Calculated properties

orthorhombic La₂GdAu₃In₃ [Amm2] | DFT (r2SCAN) | ΔHf: -0.84 eV per atom